compound & case & functional & remark & result \\
\hline
SiO$_{2}$/Si(001) system with nitrogen incorporation & Si atom (bonded to 4 O at 1.60 to 1.63 Å; bonded to the added O; 2.2 Å into the amorphous SiO2 from the interface) at an N dangling bond (backed by two Si) with O in place of the N (charge 0; 1.9 Å into the amorphous SiO2 from the interface) in a stack & HSE06 ΔSCF & atoms' shifts narrowly missed their lab check; one small model of the interface; the frozen core made Si's shifts 12% too large in test molecules; includes this model's interface dipole & ΔE$_{B}$(Si 2p) referenced to the mean E$_{B}$ inside the Si without the defect 3.86 eV \\
nitrided SiO$_{2}$ layer on the basal faces of 4H-SiC & Si atom (bonded to 1 H at 1.48 Å and 3 C at 1.89 to 1.90 Å; 0.7 Å into the 4H-SiC from the interface at the Si face (0001) of 4H-SiC) in a stack & HSE06 ΔSCF & atoms' shifts narrowly missed their lab check; one small model of the interface; the frozen core made Si's shifts 12% too large in test molecules & silicon 2p binding energy minus its average over the interior of the 4H-SiC -0.02 eV \\